Calculations on a (110)-oriented zircon-type HfSiO4 surface (thickness t = 4.6 Å) with HSE06@PBE yield an electron affinity (EA) of 3.33 eV.